| Formula | Symmetry | Method | Result |
|---|---|---|---|
| CH3NH3F | No. 160 | r²SCAN+rVV10 | nearest neighbours (H–N) 1.05 Å; nearest neighbours (C–H) 1.09 Å; nearest neighbours (H–F) 1.60 Å |
| sodium chromium titanium selenide (Na3Cr3TiSe8) | No. 166 | r2SCAN | nearest neighbours (Cr–Se) 2.55 Å; nearest neighbours (Ti–Se) 2.58 Å; nearest neighbours (Na–Se) 2.96 Å |
| lanthanum scandium germanide (La5Sc4Ge4) | No. 87 | r2SCAN | nearest neighbours (Sc–Ge) 2.85 Å; nearest neighbours (La–Ge) 3.24 Å |
| platinum silver thallium hydride (PtAgTlH6) | No. 149 | r2SCAN | nearest neighbours (Pt–H) 1.65 Å; nearest neighbours (Ag–H) 2.08 Å; nearest neighbours (Tl–H) 2.54 Å |
| C18H20Cd2N10O12 | P-1 | r²SCAN+rVV10 | nearest neighbours (O–H) 0.97 Å; nearest neighbours (C–H) 1.08 Å; nearest neighbours (C–O) 1.24 Å; nearest neighbours (C–N) 1.32 Å; nearest neighbours (Cd–N) 2.30 Å |
| ordered Ba2Sb0.5P0.5 | No. 15 | r²SCAN+rVV10 | nearest neighbours (Ba–P) 3.27 Å; nearest neighbours (Ba–Sb) 3.56 Å |
| ytterbium palladium gold silicide (Yb2Pd3AuSi4) | No. 115 | r2SCAN | nearest neighbours (Si–Si) 2.32 Å; nearest neighbours (Pd–Si) 2.45 Å; nearest neighbours (Au–Si) 2.50 Å; nearest neighbours (Yb–Si) 3.16 Å |
| intermetallic Y4Ni3Cu | No. 25 | r2SCAN | nearest neighbours (Ni–Cu) 2.55 Å; nearest neighbours (Ni–Ni) 2.57 Å; nearest neighbours (Y–Ni) 2.80 Å; nearest neighbours (Y–Cu) 2.87 Å |
| cesium lanthanum dysprosium telluride (Cs3La2DyTe6) | No. 12 | r²SCAN+rVV10 | nearest neighbours (Dy–Te) 3.11 Å; nearest neighbours (La–Te) 3.24 Å; nearest neighbours (Cs–Te) 3.77 Å |
| intermetallic SrScGa | No. 129 | r2SCAN | nearest neighbours (Sc–Ga) 2.88 Å; nearest neighbours (Sr–Sc) 3.41 Å |
| lanthanum bismuth antimonide (La5Bi4Sb) | No. 87 | r²SCAN+rVV10 | nearest neighbours (La–Sb) 3.27 Å; nearest neighbours (La–Bi) 3.30 Å |
| intermetallic HfMnPd14 | No. 123 | r2SCAN | nearest neighbours (Hf–Pd) 2.76 Å; nearest neighbours (Mn–Pd) 2.76 Å; nearest neighbours (Pd–Pd) 2.76 Å |
| lithium barium gold sulfide (LiBaAuS2) | No. 13 | r²SCAN+rVV10 | nearest neighbours (Au–S) 2.30 Å; nearest neighbours (Li–S) 2.63 Å; nearest neighbours (Ba–S) 3.12 Å |
| CeAl2 | Fd-3m | r2SCAN | nearest neighbours (Al–Al) 2.83 Å; nearest neighbours (Ce–Al) 3.31 Å |
| intermetallic TiPd2Cu2 | No. 12 | r2SCAN | nearest neighbours (Cu–Cu) 2.60 Å; nearest neighbours (Ti–Pd) 2.60 Å |
| Ba4GeI3 | No. 13 | r²SCAN+rVV10 | nearest neighbours (Ba–Ge) 3.17 Å; nearest neighbours (Ba–I) 3.48 Å |
| Sc4Ru2PtIn | R-3m | r2SCAN | nearest neighbours (Sc–Pt) 2.75 Å; nearest neighbours (Sc–Ru) 2.80 Å; nearest neighbours (Sc–In) 2.89 Å |
| Pu2Cl3F | No. 12 | r²SCAN+rVV10 | nearest neighbours (Pu–F) 2.46 Å; nearest neighbours (Pu–Cl) 2.82 Å |
| intermetallic La4Ni2Rh | No. 43 | r2SCAN | nearest neighbours (La–Ni) 2.77 Å; nearest neighbours (La–Rh) 2.81 Å |
| NiP2O7 | P-1 | r²SCAN+U | nearest neighbours (P–O) 1.50 Å; nearest neighbours (Ni–O) 2.00 Å |
| cesium thallium iron bromide (CsTlFeBr4) | No. 11 | r²SCAN+U+rVV10 | nearest neighbours (Fe–Br) 2.43 Å; nearest neighbours (Tl–Br) 3.29 Å; nearest neighbours (Cs–Br) 3.51 Å |
| Cs2IrCl4F2 | C2/m | r²SCAN+rVV10 | nearest neighbours (Ir–F) 1.94 Å; nearest neighbours (Ir–Cl) 2.33 Å; nearest neighbours (Cs–F) 2.99 Å |
| intermetallic MgIn15Bi4 | No. 123 | r²SCAN+rVV10 | nearest neighbours (In–In) 3.13 Å; nearest neighbours (Mg–In) 3.13 Å; nearest neighbours (In–Bi) 3.22 Å |
| intermetallic CaIr2Zn3 | No. 191 | r2SCAN | nearest neighbours (Ir–Zn) 2.53 Å; nearest neighbours (Ca–Ir) 2.91 Å |